formula	space group	system	theory	remark	share of antisites at 1000 K by a learned potential's cluster expansion, scaled to DFT [%]	ordering energy by a learned potential's cluster expansion, scaled to DFT [meV per atom]
CuGeAsS	R3m	pair: As Ge	PET-MAD scaled to r²SCAN, in a cluster expansion on structures that the potential relaxed and DFT didn't	-	0.0	124
orthorhombic ZrFeCo	Imma, #74	pair: Co Fe	PET-OMATPES, in a cluster expansion on structures that the potential relaxed and DFT didn't	not scaled to DFT	50	8
rock-salt PbTe	Fm-3m	pair: Pb Te	PET-MAD scaled to r²SCAN+rVV10, in a cluster expansion on structures that the potential relaxed and DFT didn't	-	0.0	368